Computed values

| formula | system | method | remark | result |
|---|---|---|---|---|
| SiO2(101) (α-cristobalite, 4.9 single silanols/nm²) | reaction O-SiHCl2* + OH → O-SiCl2* + H2O (hydrogen abstraction by a radical; following O-H* + SiHCl3 → O-SiHCl2* + HCl; the grafted Si is bonded to one O of the surface), simulation cell of area 1.63 nm² | RPBE//r2SCAN+rVV10 | not checked against measurements; a higher saddle may lie on the way; depends by tenths of an eV on whether the radical is hydrogen-bonded; depends on whether the radical takes a hydrogen bond; the saddle covers only a later part of the step | forward activation energy E_a (from the initial state) 0.98 eV; ΔE‡ relative to separated reactants -0.34 eV |
| OH/H-terminated Ge(100)-(2×1) (one of each per dimer, all OH on one side of the row) | etch step (*Ge)2(*GeH)Ge(OH) + H2O(g) → (*Ge)2Ge(OH)2 + *GeH2 (H2O breaking the Ge-Ge dimer bond), the Ge atom with initial neighbours O 1.80 Å, Ge 2.44 Å, Ge 2.45 Å, Ge 2.51 Å, cleaving its 2.51 Å bond, 1.28 nm² slab cell | r2SCAN+rVV10 | this method missed its lab check on barriers | forward barrier from the adsorbed state 1.22 eV; E(TS) − E(separated reactants) 0.52 eV; E_a (reverse) 0.74 eV |
| slab of Si(110) whose top-layer atoms are each capped with one F | etch step F2(g) → F (on the site's own Si and its neighbour Si) + F (on the site's own Si), with the surface's Si-Si parted (the first reaction of F2 near the Si-Si back bond of (*Si)(*SiF)SiF2; once the site has reacted with 1 F2), in-plane cell area of 1.25 nm² | HSE06-D3(BJ)//r2SCAN+rVV10 | r2SCAN+rVV10 missed its lab check on barriers; another bond may react more easily | forward barrier from the adsorbed state 0.19 eV; E(TS) − E(separated reactants) 0.14 eV; E_a (reverse) 7.06 eV; overall E_a (max. rise from any state to a later state) 0.19 eV |